Calculated properties

crystal; space group; method; computed band gap Eg less the depth of the STH state [eV]
Li2O2; P-62m, no. 189; derived from HSE06, and from the study of self-trapping (r2SCAN, with the carrier's self-interaction removed); 1.59
LiLa4AlO8; Cmmm; derived from HSE06, and from the study of self-trapping (r2SCAN, with the carrier's self-interaction removed); 2.05
Cl4Ga2Zn; P21/c, no. 14; derived from HSE06, and from the study of self-trapping (r2SCAN+rVV10, with the carrier's self-interaction removed); 1.49
F25Li2Mg22N7; Pmm2, no. 25; derived from HSE06, and from the study of self-trapping (r2SCAN+rVV10, with the carrier's self-interaction removed); 2.11
Rb2GeBr4; Pnma; derived from HSE06, and from the study of self-trapping (r2SCAN, with the carrier's self-interaction removed); 1.91
Sr5V3O13; P-6; derived from HSE06, and from the study of self-trapping (r2SCAN+rVV10, with the carrier's self-interaction removed); 1.58
Li3Tc2O8F; Pnma; derived from HSE06, and from the study of self-trapping (r2SCAN+rVV10, with the carrier's self-interaction removed); 2.72
Sr4Ca6(O2)(PO4)6; P-1; derived from HSE06, and from the study of self-trapping (r2SCAN, with the carrier's self-interaction removed); 1.76
AlCCl4CuO; P-1, no. 2; derived from HSE06, and from the study of self-trapping (r2SCAN+rVV10, with the carrier's self-interaction removed); 3.40
CaNaO4Sb; P21/c, no. 14; derived from HSE06, and from the study of self-trapping (r2SCAN, with the carrier's self-interaction removed); 2.19
MgNaO4Sb; Pbcn, no. 60; derived from HSE06, and from the study of self-trapping (r2SCAN, with the carrier's self-interaction removed); 2.40